crystal  symmetry  case  method  remark  result
La2RuAlO6  P4/mmm  at 2.5 GPa  PBEsol  doubtful  net moment 0.02 μB/atom
kappa-Co3AlC  #221  keeping the Co3ZnC lattice  PBEsol  -  net moment 0.00 μB/atom
InGa2Al2Sb5  R3m  -  RPBE  doubtful: the gap is so narrow that the bands may be inverted  hole mass (harmonic mean over directions) 0.077 m_e
AlBNP  #187  uniaxially strained by +2% along [11-20], zero transverse strain  PBE+D3  doubtful: the gap is so narrow that the bands may be crossed or inverted  calculated band gap 0.14 eV